Within HSE06, ordered Mg0.5Hg0.5Te (P-4m2, tetragonal) is found to have a calculated band gap of 1.36 eV.